DFT results

Formula, Symmetry, Functional, Result
FeZr3, C2/m, r²SCAN, interband ε2 at 0.5 eV 93; interband ε2 at 0.75 eV 60; interband ε2 at 1 eV 46; interband ε2 at 1.25 eV 35; interband ε2 at 1.5 eV 29; interband ε2 at 2 eV 25
ZnAc2RaS5, I4/mcm, r²SCAN+rVV10, 3d-projected electron count per Zn site in the occupied bands 10; occupied Zn 3d band center relative to the valence band maximum -6.22 eV; 6d-projected electron count per Ac site in the occupied bands 1.8; 5f-projected electron count per Ac site in the occupied bands 0.5; occupied Ac 5f band center relative to the valence band maximum -2.88 eV; 3p-projected electron count per S site in the occupied bands 4.9
LaCsSeS, R3m, r²SCAN+rVV10, energy above the convex hull 5 meV atom⁻¹; cohesive energy 4.84 eV/atom; density 4.68 g cm⁻³
Zn3W4Zr2C3, C2/c, r²SCAN, calculated band gap 0.00 eV
AlCa4N, Cmcm, r²SCAN+rVV10, 3p-projected electron count per Al site in the occupied bands 3.6; occupied Al 3p band centre relative to EF -0.84 eV; 2p-projected electron count per N site in the occupied bands 4.9; occupied N 2p band centre relative to EF -2.31 eV
calcium tellurate, Pbcn, r²SCAN, n-type DOS effective mass 0.57 m0; effective density of states for electrons at room temperature 1.1e+19 cm⁻³; energy difference between the first and second conduction bands 0.57 eV; hole mass 5.1 m0; density-of-states mass md* for holes 6.0 m0; Nv at room temperature 3.7e+20 cm⁻³
MgYLa2N, P4/mmm, r²SCAN+rVV10, absolute value of the nuclear quadrupole coupling constant of nitrogen 0.190 MHz; frequency of the uppermost N NQR line 0.142 MHz
Y3In3HfSe8, R-3m, r²SCAN+rVV10, atomic volume 28.8 Å³/atom
RuLaSb3, Pbcm, r²SCAN+rVV10, plasma energy ħω_p 2.97 eV; root mean square (RMS) electron velocity on the Fermi surface 4.10 ×10⁵ m/s; ρ0 × λ 25.9 ×10⁻¹⁶ Ω m²; minimum plasma frequency 1.18 eV; largest principal plasma frequency 3.63 eV; ρλ product along the best axis 18.3 ×10⁻¹⁶ Ω m²
Zn2RhMg, P4/mmm, r²SCAN, 4d-projected electron count per Rh site in the occupied bands 8.9; occupied Rh 4d band centre relative to EF -2.45 eV; 3d-projected electron count per Zn site in the occupied bands 10; occupied Zn 3d band centre relative to EF -7.71 eV
Sr2MnInS5, Cmc21, r²SCAN, density of electronic states at εF 0.084 per eV per atom
NbP4O12, C2/c, r²SCAN, n-type DOS effective mass 17 m0; effective density of states for electrons at room temperature 1.7e+21 cm⁻³; separation between the lowest conduction band and the next one of the same spin 0.03 eV; density-of-states mass md* for holes 18 m0; Nv at room temperature 1.9e+21 cm⁻³; E(VB) − E(VB−1) in the spin channel of the valence-band maximum 3.00 eV